crystal; case; functional; remark; result
F-precovered Ir(111) (7.8 F per nm²) with adsorbed H2; surface cell area 1.03 nm²; r²SCAN+rVV10//rev-vdW-DF2; "the same calculation in rev-vdW-DF2 missed its lab check on clean surfaces; an adsorbed state may be short-lived; it binds differently on the clean surface"; ΔE_ads relative to the clean surface (positive = weaker adsorption) -0.90 eV
amorphous InGaZnO4 (cooled at 270 K/ps); "O atom (bonded to 1 In, 1 Ga and 2 Zn; 3.18 Å from the defect) at an O vacancy holding one H (charge +1; as H on metal; the missing O was bonded to 1 In and 3 Zn; nearest metals Zn at 1.9 Å, Zn at 2.3 Å, In at 2.6 Å, Zn at 2.9 Å and Ga at 3.2 Å)"; HSE06 on r²SCAN geometries; "such values missed their lab check; a learned potential made the glass; includes a lasting rearrangement of the glass"; electric quadrupole coupling constant C_Q of the O-17 nucleus 2.76 MHz
amorphous Si2N2O slab bearing NH2 (1.7 nm⁻²), OH (3.4 nm⁻²) and NH (3.4 nm⁻²); "HfCl4 adsorbed on a full inhibitor layer of (dimethylamino)trimethylsilane (bound by SiMe3(NMe2) + H* → SiC3H9* + C2H7N; 2.5 per nm²), 1.18 nm² supercell"; r²SCAN+rVV10; "not checked against measurements; one patch of a glass that a learned potential made; the slab has a lower form"; E_ads of the molecule (negative = bound) -0.54 eV
Pb–Bi pair (neutral atoms, isolated); lowest state found, head-on (180° c.m. scattering), c.m. energies; scalar-relativistic Hartree-Fock; "not checked against measurements; lacks spin-orbit coupling, which matters here"; "r_min(E = 1 eV) 2.420 Å; r_min(E = 3 eV) 2.204 Å; r_min(E = 10 eV) 1.925 Å; r_min(E = 30 eV) 1.654 Å; r_min(E = 100 eV) 1.357 Å"
V_O + Cl near the interface of a-Al2O3 on a-InGaZnO4; a-Al2O3 side of interface 1, d = 1.2 Å; HISS; "one site in one model; shallow levels aren't counted; includes a wider rearrangement of the stack"; stable charge state q for any EF in the a-InGaZnO4 gap 1 e
CCCHCHCC adsorbed on Al/Ir-terminated IrAl(110); -; rev-vdW-DF2; this method missed its lab check; E_f (vs. CH4(g), H2(g)) 8.43 eV
γ-TiAl(110) slab with one N-for-Al substitution in the top atomic layer of its Al-terminated surface; indexed on the four-atom unit cell, N moves off-site on relaxation; rev-vdW-DF2; this method missed its lab check on pure metals; "ΔE_sub (N from NH3(g) − 3/2 H2(g), Al to Al(s)) 0.32 eV; ΔE_seg (this site minus the equivalent site at 5.5 Å depth) -0.37 eV"
oxygen vacancy near the a-HfO2/a-InGaZn4O7 interface; a-InGaZn4O7 side of interface 1, d = 0.6 Å; TASK; "one site in one model; a metastable level in HSE06; the glass itself may hold the carrier; the same calculation in HSE06 missed its lab check"; Et − Ev (+1/0), a-InGaZn4O7 1.59 eV
clean TiN(100) vs. a-SiO2 with 4.1 OH/nm²; "initial uptake of bis(cyclopentadienyl)ruthenium after the inhibitor trimethoxy(propyl)silane (100 Pa; a layer with a one-molecule gap in each cell wherever it stays), precursor partial pressure 10 Pa"; transition-state theory on r²SCAN+rVV10 (no better than guessing on published processes); "this method missed its lab check on sticking probabilities; first steps on ideal surfaces, not a film's selectivity; one patch of a glass that a learned potential made; the slab has a lower form; this approach missed its lab check on selectivity; uptake on TiN(100) may be too high"; base-10 logarithm of the TiN(100)-to-SiO2 uptake rate ratio at 150 °C 17.5
amorphous multicomponent oxide with In, Ga and Zn cations in a mole ratio of 2:1:2; "O atom (neighbours Ga at 1.90 Å (which has 5 O), Ga at 1.92 Å (4 O), Zn at 2.11 Å (4 O), Zn at 2.22 Å (5 O); H at 2.15 Å; 2.15 Å from the defect) at interstitial H (charge 0; as H on metal; nearest metals Zn at 1.7 Å, Ga at 2.0 Å, In at 2.9 Å, In at 3.0 Å and Ga at 3.2 Å)"; HSE06 on r²SCAN geometries; "a learned potential made the glass; the structure isn't a minimum in HSE06; this form is never the stable one in HSE06"; "atomic s spin population ρs in the PAW sphere 0.005 electrons; p spin population ρp inside the atom's PAW sphere 0.114 electrons"
a 5-atom Rh cluster on monolayer 1T-PtSe2; lowest form found, unreacted with the surface; r²SCAN+rVV10; "this method missed its lab check; rests on an intact structure that is metastable against reacting with the surface"; "binding energy per atom relative to isolated adatoms (positive = bound) 0.78 eV; ΔE for detaching one adatom to infinite separation on the surface 1.25 eV; excess energy per atom relative to the bulk metal 2.07 eV; per-atom atomisation energy of the adsorbed cluster into gas-phase atoms, leaving the clean slab 3.72 eV; splitting energy into 3-atom + 2-atom adsorbed clusters 2.08 eV"
Hf atom adsorbed on Hf–Si-terminated C49-HfSi2(001); surface reconstruction not considered; DFT (PBEsol); "the same calculation in r2SCAN missed its lab check on pure metals' adatoms; its lowest form is Hf on Si's site plus Si adatom; a lower path may exist; uses lower magnetic states in which it wasn't relaxed; this ideal face wouldn't be stable in equilibrium"; "Em across [100] (from the lowest metastable state on the path) 2.98 eV; energy difference ΔE (saddle point minus unreconstructed defect) for the path across [100] 3.13 eV"
a single Pd adatom on graphene; unreacted with the surface; DFT (PBEsol); the same calculation in r2SCAN+rVV10 missed its lab check; binding energy relative to the free atom (positive = bound) 1.54 eV
Σ29 (423)[11-2] symmetric tilt grain boundary in rock-salt TiN; -; DFT (PBEsol); not checked against measurements; EGB 2.598 J/m^2
Li–Tl pair (neutral atoms, isolated); lowest state found, head-on (180° c.m. scattering), c.m. energies; scalar-relativistic LDA; not checked against measurements; "r_min(E = 300 eV) 0.558 Å; r_min(E = 1000 eV) 0.3638 Å; r_min(E = 3000 eV) 0.2268 Å"
rock salt MgO; Fe in an interstitial position, chemical potentials referenced to the elemental phases; hybrid DFT (HSE06); "a lower state may be missing; a hybrid suits this metal reservoir poorly; not checked against measurements"; "defect formation enthalpy with the Fermi energy at midgap 7.55 eV; equilibrium charge state for a mid-gap Fermi level 2 e; formation energy in the +3 charge state with the Fermi level at the valence band maximum -0.19 eV; formation energy in the +2 charge state with the Fermi level at the valence band maximum 1.02 eV; formation energy in the +1 charge state with the Fermi level at the valence band maximum 4.51 eV; formation energy in the 0 charge state with the Fermi level at the valence band maximum 9.90 eV"